Computed values

Q: What does r2SCAN give for intermetallic WCoRuIr [Pmmm, no. 47]?
A: The EFG asymmetry (W) is 0.68, the principal EFG component V_zz at the Co site is -0.94 ×10²¹ V/m², the EFG asymmetry (Co) is 0.18, the Co NQCC (absolute value) is 9.52 MHz and the highest Co NQR frequency is 2.03 MHz.